Calculated properties

HSE06 on r2SCAN geometries gives an O atom (bonded to 1 In and 2 Zn at 1.89 to 2.05 Å) in InGaZnO4 with an amorphous structure (melt-quench model no. 1, without defects) (remark: such values missed their lab check; a learned potential made the glass; the sign means little, as η is near 1) a ¹⁷O quadrupole coupling constant (C_Q) of -5.60 MHz.